Simulation summary

DFT-HSE06 run on CoGaAl2O6 (No. 146) finished: computed E_g = 4.7 eV
DD-RSH-CAM with spin-orbit coupling run on K2CdTe2 (No. 72) finished: computed E_g = 3.2 eV
DFT-HSE06 run on Sr3BeIn8I32 (Cm) finished: computed E_g = 2.2 eV
an optimally tuned hybrid with spin-orbit coupling run on LiBTeO5 (No. 14) finished: computed E_g = 5.4 eV
PBE0 run on BaCa(O2)2 (No. 2), no spin finished: computed E_g = 5.7 eV
r2SCAN+rVV10 run on Ag2CdSiSe3S (No. 8) finished: computed E_g = 0.9 eV
r2SCAN+rVV10 run on K2Ag8MnAl5F28 (No. 10) finished: computed E_g = 1.4 eV
DD-r2SCANH run on delta-AlO(OH) (No. 31) finished: computed E_g = 10.0 eV
DFT-PBEsol run on PbO2 (No. 2) finished: computed E_g = 0.0 eV [expt.: PbO2 (β, P42/mnm): optical gap 1.7 eV]
DFT-r2SCAN run on TaNb5Se8 (No. 6) finished: computed E_g = 0.0 eV
DFT-HSE06 run on LiHCO3 (No. 2) finished: computed E_g = 7.4 eV
DFT-HSE06 run on celestine (SrSO4) (Pnma) finished: computed E_g = 8.0 eV